| Formula | System | Method | Remark | Ground-state Bader charge of Hf [e] | Bader atomic charge q(Hf) in the core-hole final state, hole charge counted [e] |
|---|---|---|---|---|---|
| ($\bar{1}$11) face of monoclinic-phase HfO$_2$ hydroxylated to 2.3 terminal and 2.3 bridging OH nm⁻² with 2.3 coadsorbed H$_2$O nm⁻² | surface Hf atom (bonded to 6 O, and to S of the adsorbate; 1.9 Å below the adsorbate-free surface's top heavy atom) beside reacted H2S (split into SH (on Hf) and H (on O)), surface coverage 0.76 nm⁻² | r²SCAN on r²SCAN+rVV10 geometries | other products may be lower | 2.61 | 2.71 |